First-principles data

formula	space group	case	method	result
rhombohedral TaNbCN	R3m, #160	(11-20) surface plane, 4.7 Å film	DFT (PBE)	electron work function 4.11 eV
trigonal Ta2W2MoN5	P3m1, #156	Vac_Ta⁰ (site 1 of 2), 40-atom cell	DFT (PBEsol)	average outward breathing displacement of the defect's nearest neighbours 0.054 Å; largest displacement magnitude among host-lattice atoms 0.100 Å